La2IrZn (space group P2_1/m, monoclinic); r2SCAN; N(E_F): 0.84 per eV per atom
Sc4AgGa2Al (space group R-3m); r2SCAN; N(E_F): 0.70 per eV per atom